Simulation summary

We ran DFT-r2SCAN on RbKHf<sub>4</sub>Sb<sub>4</sub>ON in #123 and found that its ΔH<sub>f</sub> is -1.20 eV per atom.